Simulation summary

With LDA, we obtain for (Ba, Mo)-codoped t-ZrO2 (P42/nmc) with dopants on 6.25% and 6.25% of cation sites, respectively (relaxed lattice parameters and positions (zero stress), one Zr28Ba2Mo2O64 SQS, no configurational averaging) (remark: not checked against measurements) an average high-frequency dielectric constant ε∞ of 5.66.
Calculations on a nearest-neighbor C_N–V_N pair in beta-N4Si3 (charge state -1, total spin 1/2, on two N sites coordinated by 3 and 3 Si atoms at average distances of 1.73 and 1.74 Å respectively, approximate point group Cs) with HSE06 yield a total carbon spin population of 0.01 electrons, a total nitrogen spin population of 0.29 electrons and a total silicon spin population of 0.70 electrons.
Calculations on the reaction [C4H9S]* + MoO2Cl2 → Cl* + [C4H9S]MoO2Cl at a full inhibitor layer of butanethiol (bound by BuSH → C4H9S* + ½ H2; 5.4 per nm²), less one molecule per cell, on clean Pt(111) (1.67 nm² supercell, gas pressure 10 Pa) with transition-state theory on optB88-vdW//r2SCAN+rVV10 (remark: not checked against measurements; from a constrained structure, not a true saddle; the products lie above the transition state; the top may be a constrained point on the way into the layer; with estimated vibrations) yield a log10 of the reactive sticking probability at 400 °C of -9.2.
With DD-RSH-CAM, we obtain for the point defect H_O in ordered Hf0.5Zr0.5O2 in Cmmm, orthorhombic (occupying the 4g lattice site, which has 1 hafnium and 2 zirconium nearest neighbours at 2.10 Å on average) (remark: the carriers may be the host's own; a further charge may be stable; this method missed its lab check) an upper limit of the stable charge-state range of 1 e and a lowest charge state that is stable of 0.00 e.
With HSE06 (relaxed in HSE06), we obtain for interstitial O in loosely packed, low-density amorphous InGaZnO4 (5.53 g/cm³) (site hosting a peroxo group at defect charge 0, one O bound to two In (2.29, 2.29 Å) and the other to three In (2.12, 2.22, 2.31 Å)) (remark: a learned potential made the glass; not checked against measurements, and a related check on crystals missed; one site in one model) a (0/-) defect level below the bottom of the conduction band of 1.07 eV, a (-/2-) defect level below the bottom of the conduction band of 1.42 eV, a (0/2-) defect level above the top of the valence band of 1.18 eV, a (0/-) defect level above the top of the valence band of 1.35 eV and a (-/2-) defect level above the top of the valence band of 1.00 eV.
Calculations on MoBr2(a) → MoBr(a) + Br(a) on Si-terminated t-MoSi2(112) predosed to a coverage of 12.1 O atoms/nm² (1.24 nm² surface supercell) with harmonic transition-state theory on rev-vdW-DF2 (remark: this method missed its lab check on clean surfaces' barriers; the surface itself rearranges; a bond is so stretched that an adsorbate may be little more than its pieces; the layer has a lower arrangement that the search missed; the saddle has no imaginary mode on a rigid slab; may include a further rebuilding of the surface) yield a log10(k1/s⁻¹), forward step, T = 200 °C of 4.2, a log10(k1/s⁻¹), forward step, T = 300 °C of 5.7 and a log10(k1/s⁻¹), forward step, T = 400 °C of 6.7.
With r2SCAN on r2SCAN+rVV10 geometries, we obtain for an F atom (bonded to Al of the surface) of reacted CF (split into C (on Al and Ni) and F (on Al)) on bare NiAl(110) surface (surface concentration Γ = 1.08 nm⁻²) (remark: other products may be lower) a Bader charge on F in the ground state of -0.87 e, a Bader atomic charge q(F) in the core-hole final state, hole charge counted of -0.06 e and a change in adsorbate Bader electron population from the ground state to the core-hole state (overestimates electron transfer) of 0.30.
With r²SCAN, we obtain for a nearest-neighbor H_i–O_i pair in monoclinic O2Zr (charge-state-specific ground-state geometry) (remark: not checked against measurements) a relaxation volume in charge state +1 with the Fermi level at the valence band maximum of 2.5 Å^3, a relaxation volume in charge state +1 with the Fermi level at the conduction band minimum of 2.7 Å^3, a formation energy shift per percent of tensile biaxial (001) strain, q = +1, at EF = EV of -45 meV/% and a strain sensitivity of the charged-state formation energy at the VBM, q = +1, uniaxial tensile stress along [100], signed per unit tensile strain of 29 meV/%.
Calculations on an O atom (in C2H5O; bonded to C, and to Ir of the surface) of reacted Si(OEt)4 (split into C6H15O3Si (on Ir and O) and C2H5O (on Ir)) on Ir(111)-(2×2) with 0.25 ML of O in fcc sites (surface concentration Γ = 0.98 nm⁻²) with PBEsol ΔSCF on r2SCAN+rVV10 geometries (remark: its lab check passed, but had no case like this; other products may be lower) yield an O 1s binding energy (referenced to the Fermi level, calibrated to one measured line) of 529.85 eV.
With transition-state theory on HSE06-D3(BJ)//r2SCAN+rVV10, we obtain for the reaction SiHCl3(g) → SiHCl2* + Cl* (dissociative adsorption) at two bonded surface atoms (bare Si and bare Si) on otherwise H-covered Si(110) (1.25 nm² cell) (remark: r2SCAN+rVV10 missed its lab check on barriers) a log10 k_ads→TS (k in s⁻¹) at 800 °C of 10.9 and a log10 k_ads→TS (k in s⁻¹) at 1000 °C of 11.0.
With LAK on r2SCAN geometries, we obtain for an O atom (bonded to 2 Ga and 1 Zn; 3.28 Å from the defect) at an O vacancy (charge 0; the missing O was bonded to 1 In, 1 Ga and 1 Zn; nearest metals Zn at 1.7 Å, In at 2.0 Å, Ga at 2.6 Å, Zn at 3.2 Å and Ga at 3.6 Å) in amorphous In-Ga-Zn-O (In:Ga:Zn = 1:3:2) (remark: such values missed their lab check; a learned potential made the glass) a ¹⁷O quadrupole coupling constant (C_Q) of 5.22 MHz.
With ωB97M-V//r2SCAN+rVV10, we obtain for NH3 adsorbed on a full inhibitor layer of (dimethylamino)trimethylsilane (bound by SiMe3(NMe2) + H* → SiC3H9* + C2H7N; 0.7 per nm²) on methylated a-SiO2 (SiOCH model) with 2.8 Si-CH3 and 1.4 OH per nm² (1.45 nm² surface unit cell) (remark: r2SCAN+rVV10 missed its lab check on layers' densities and losses; one patch of a glass that a learned potential made; the slab may have a lower form) an adsorption energy of the intact molecule, negative when bound of -0.36 eV.
With LDA, we obtain for the polar Pca2₁ phase of Hf0.5Zr0.5O2 doped with N on 3.12% of anion sites and compensated by vacancies on 1.56% of O sites (relaxed lattice parameters and positions (zero stress), one Hf16Zr16O61N2 SQS, no configurational averaging) an εr^S (static, mean) of 22.6, a static dielectric constant along the long a axis at fixed strain of 20.2, an ε22^S (static) of 24.2 and a κ along the polar axis c (static, fixed strain) of 23.5.
Calculations on HfO2 + 18.8 at.% Ga (cation basis), orthorhombic Pbca, antipolar, with 4.69% of O sites empty to balance the dopant charge (relaxed lattice parameters and positions (zero stress), one Hf26Ga6O61 SQS, no configurational averaging) with LDA (remark: not checked against measurements) yield an energy difference from the polar Pca2_1 phase, E − E(Pca2_1) of -12.3 meV per formula unit.
With B2GP-PLYP-D3(BJ)//ωB97X-D3(BJ), we obtain for the reaction YCl2(SH)(g) + e⁻ → YCl2(g) + SH⁺(g) + 2e⁻ (remark: not checked against measurements) a thermodynamic threshold (T = 0 K) of 14.26 eV.
Calculations on the transition state for gas-phase oxidative addition of NH3 to RhCl(CO) to give RhH(NH2)Cl(CO) (on the S = 1 surface) with ωB97X-D3(BJ) yield an imaginary frequency magnitude of 1152 1/cm, a net charge of the first reactant fragment from Hirshfeld population analysis of -0.02 e and an α minus β electron population on the first reactant's atoms of 1.53.